DFT results

α-cristobalite SiO2(101) with 4.9 single silanols per nm², band of the bend of OH bonded to Hf and Si (one mode per cell) at the reacting site before the step O-HfCl3* + NH3 → O-HfCl2(NH2)* + HCl (earlier: HfCl4 binds at O-H and loses Cl as HCl), 1.6 nm² cell by rev-vdW-DF2 (remark: such values missed their lab check in r2SCAN+rVV10) -> harmonic wavenumber 1118 cm-1
O interstitial in amorphous In-Ga-Zn-O (In:Ga:Zn = 5:1:3), at a site where it rests at charge 0 as a peroxide ion, with O bonded to Zn at 2.02 Å, Zn at 2.10 Å, In at 2.23 Å, and O bonded to Zn at 2.00 Å, In at 2.31 Å, Fermi level at the conduction band minimum, against ½O2 by r²SCAN (remark: a learned potential made the glass; not checked against measurements, and a related check on crystals missed; a single hole may be bound too weakly; one site in one model) -> formation energy (charge -1) -0.31 eV
RuCp2 adsorbed on Ru(10-15) precovered with 1.8 (Cp) per nm², 1.69 nm² of surface per periodic cell by rev-vdW-DF2 -> net Bader charge on the adsorbate -0.37 e, work function change on adsorption -0.41 eV, highest harmonic wavenumber of the adsorbate 3142 cm-1
fluorinated monoclinic ZrO2(-111), with 18.0 F per nm², ligand transfer F* + Hacac → acac* + HF, which hands acac to a top Zr atom (originally bonded to 5 F and 3 O), 1.33 nm² cell by RPBE//r²SCAN+rVV10 (remark: r2SCAN+rVV10 missed its lab check on barriers; other bonds change too; the barrier may be largely the molecule's release from another site; the starting site has a lower form; the surface is metastable, as it has a lower form) -> reverse barrier (from the adsorbed products) 0.59 eV, overall barrier (largest rise from any state to a later one, desorption included) 1.66 eV
amorphous HfO2 with 6.7 F per nm², with adsorbed H2O, undissociated, 0.84 molecules/nm² by r²SCAN+rVV10 (remark: one small patch, and a learned potential made the glass; the surface is metastable, as it has a lower form; a bond of the surface opens) -> net Bader charge on the adsorbate 0.06 e, vacuum level shift on adsorption -0.23 eV
PF/Mo(110) adsorption system by r²SCAN+rVV10//rev-vdW-DF2 (remark: the same calculation in rev-vdW-DF2 missed its lab check; some starts fell apart, so it may be short-lived) -> formation energy (against HF(g), PH3(g) and H2(g)) -2.87 eV
amorphous InGaZnO4, O atom (bonded to 1 In, 1 Ga and 2 Zn; 3.08 Å from the defect) at interstitial H (charge +1; as a hydroxyl; nearest metals Zn at 2.3 Å, Ga at 2.5 Å, Zn at 2.6 Å, Ga at 2.7 Å and Zn at 3.4 Å) by HSE06 on r²SCAN geometries (remark: such values missed their lab check; a learned potential made the glass) -> quadrupole coupling C_Q of ¹⁷O -3.04 MHz
Si(110) surface with all other sites capped by H, band of the Ge-Si stretch of SiH2 bonded to Cl and Ge (mixed with the motion of the slab's own bonds; one mode per cell) at the reacting site after the step SiH2Cl2(g) → SiH2Cl* + Cl* (at two bonded surface atoms (bare Ge and bare Ge)), cell covering 1.3 square nanometres by r²SCAN+rVV10 (remark: the product may have lower forms; less sure, as it couples to atoms that were held) -> share of the named motion in the band 73 %
monoclinic P21/c ZrO2 with 12.5% of the cation sites substituted by Nb and 3.12% left vacant for charge compensation, fully relaxed, single Zr27Nb4O64 SQS by r²SCAN+rVV10 (remark: not checked against measurements) -> shortest edge of the pseudocubic cell 5.103 Å, middle edge of the pseudocubic cell 5.219 Å, longest edge of the pseudocubic cell 5.261 Å
lead at the Σ5 (210)[001] symmetric tilt grain boundary in fcc copper, A = 0.86 nm² per solute by r²SCAN (remark: only its sign was checked against measurements) -> Rice-Wang change in the work of separation per solute atom (negative if embrittling) (solute at its most stable site on either fracture surface) -1.50 eV, change in the work of separation per area (solute at its most stable site on either fracture surface) -0.28 J/m²